When Al3Ga5Si4O20 in P1, no. 1 is calculated with mBEEF (remark: doubtful: it includes the strain energy of another functional's geometry), the ΔH_mix relative to Al2SiO5 (Pnnm) and Ga2SiO5 (Pnnm) is 4.745 meV atom⁻¹.